First-principles data

formula & space group & system & theory & result \\
\hline
hexagonal CdTe & - & +3% shear, axes [11$\bar{2}$0] and [1$\bar{1}$00] & HSE06 & mean nearest-neighbor separation 2.835 Å; shortest bond length from Cd to its first coordination sphere 2.835 Å; longest Cd bond length in the first coordination shell 2.849 Å \\
monoclinic Pb3STeSe & C2/m & - & PET-OMat-S (machine-learned potential) & mean atomic volume 31 Å³ per atom \\